Calculated properties

Within r²SCAN+SOC, a CaY2Cu6(10-10) slab (space group P6/mmm, hexagonal) (d_slab = 18.8 Å) is found to have a calculated energy band gap of 0.0 eV.
Neutral antisite Se on the Mo sublattice (Se_Mo) in NbMoS2Se2 (space group P-6m2, hexagonal) (24 atoms/cell) was studied in vdW-DF-C09, where its density of states within about 0.4 eV of the Fermi energy equals 0.552 states/eV per atom.